ordered Cs0.5Rb0.5Br0.5I0.5 (space group P4/mmm), -2% uniaxial strain along [100] | DFT-PBEsol | energy difference ΔE with respect to the unstrained lattice: 0.602 meV per atom | uniaxial stress σ (positive in tension): -0.173 GPa
Zn2BaCs2S4 (space group C2/m), on the lattice of Cs2BaZn2Se4 | hybrid DFT (HSE06) | calculated band gap: 3.1 eV
ordered Hf0.5Ti1.5BiP (space group P3m1) | PET-MAD-S 1.6 (machine-learned potential) | atomic volume: 19 A^3/atom
CuAsSe (space group P21/m), on the lattice of AgAsSe | DFT (r2SCAN) | electronic density of states near the Fermi level (within about 0.2 eV): 0.152 states/eV per atom
4H-GeC, -3% uniaxial strain along [0001] | hybrid DFT (HSE06) | electron effective mass m*: 0.33 m_0
Sr2ScNbO6 (space group Fm-3m) | DFT-PBEsol | bulk modulus B0: 164 GPa
ScY3La2O9 (space group P3m1) | DFT (r2SCAN) (remark: doubtful) | hole conductivity effective mass (directional harmonic mean): 2.994 m_0
Hg3S2Se (space group P6_3mc), +1% biaxial strain in the (0001) plane | DFT (r2SCAN) | (0001) out-of-plane strain: -0.903 %